According to r²SCAN, a substitutional silicon impurity at the phosphorus site (next to 3 Al and 1 In) in InAl<sub>2</sub>P<sub>2</sub>Sb (P3m1, #156) (doped with 12.5% silicon) has a length of lattice vector a of 4.070 Å, a unit-cell parameter c of 10.38 Å, an average bond length at the dopant site (4 nearest neighbors) of 2.459 Å and a change in average atomic volume of -0.010 %.
According to r²SCAN, Y<sub>3</sub>Rh<sub>2</sub>Ag(110) surface (P4/mmm, #123) (t<sub>film</sub> = 9.6 Å) has an electron work function of 3.42 eV.
According to HSE06, TaWMo<sub>2</sub>(110) surface (P4/mmm, #123) (t<sub>film</sub> = 9.0 Å) has a theoretical band-gap energy of 0.00 eV.
According to r²SCAN, MgCu<sub>2</sub>In(11-20) surface (P6<sub>3</sub>/mmc, #194) (t<sub>film</sub> = 10.9 Å) has an average nearest-neighbor distance of 2.576 Å, a height difference between the highest and lowest nuclei in the film of 9.251 Å and a min. internuclear distance of 2.458 Å.
At the GGA-PBEsol level, LaPdGa<sub>2</sub>Al<sub>4</sub> (P4/mmm, #123) shows a density of states within about 0.4 eV of the Fermi energy of 0.241 states/eV per atom.
At the r²SCAN level, Ga4Al2PSb2As3 (P1) shows a ΔH<sub>f</sub> of -0.39 eV atom⁻¹.
According to DSH, a substitutional cobalt impurity at the lithium site in CsLiHgSe<sub>2</sub> (I-4m2, #119) (1/5 substitution) (remark: doubtful: the moment doesn't fit the electron count, so bands are partly filled on this k-mesh) has a theoretical largest E<sub>g</sub> near the Fermi energy of 1.767 eV, a theoretical highest occupied to lowest unoccupied eigenvalue gap of 0.000 eV, a M<sub>tot</sub> per cell of 2.5 μ_B and a largest atomic spin magnetic moment of 2.804 μ_B.
At the r²SCAN level, a neutral tin vacancy (site 2 of 2) in CaSn<sub>3</sub>Se<sub>4</sub> (Cmmm, #65) (32-atom supercell, referenced to the pure elements) shows an energy of formation of 0.78 eV.
According to r²SCAN+D4+SOC, Br substituting for Se in InSbSe2 (R-3m) (1 in 14) (remark: doubtful: it includes the strain energy of another functional's geometry) has a substitution energy of 0.09 eV.
At the r²SCAN level, SrCaHgAs<sub>2</sub> (Cmc2<sub>1</sub>, #36) shows a theoretical direct band gap of 0.507 eV.
According to LDA, PtBiS(001) surface (P2<sub>1</sub>3, #198) (t<sub>film</sub> = 9.4 Å) has an electron work function of 4.72 eV.
According to r²SCAN, the (010) surface of In2Te (Cmcm) (6.5 Å film) has a surface energy per unit area of 0.30 J/m2.
At the r²SCAN level, Rh<sub>6</sub>Al<sub>6</sub>Si<sub>2</sub>Ge (R-3, #148) shows a volumetric mass density of 6.720 g/cc, an average nearest-neighbor distance of 2.494 Å, a length of lattice vector a of 7.078 Å, a unit-cell parameter c of 15.52 Å, an average distance d<sub>avg</sub> from Si to the 6 nearest atoms of 2.473 Å and an average distance d<sub>avg</sub> from Ge to the 6 nearest atoms of 2.508 Å.
According to HSE06, Zr<sub>3</sub>Ni<sub>4</sub>Si<sub>2</sub>(10-10) surface (P-62m, #189) (t<sub>film</sub> = 5.4 Å) has a density of states within about 0.2 eV of the Fermi energy of 0.541 states/eV per atom.
According to r²SCAN, SiGe<sub>2</sub>N<sub>4</sub>(010) surface (P2<sub>1</sub>/m, #11) (t<sub>film</sub> = 7.6 Å) has an average nearest-neighbor distance of 1.736 Å, a height difference between the highest and lowest nuclei in the film of 6.638 Å and a min. internuclear distance of 1.612 Å.
At the HSE06 level, a substitutional lead impurity at the bismuth site in RhBiS (P2<sub>1</sub>3, #198) (1/8 substitution) shows a theoretical largest E<sub>g</sub> near the Fermi energy of 0.737 eV and a theoretical highest occupied to lowest unoccupied eigenvalue gap of 0.000 eV.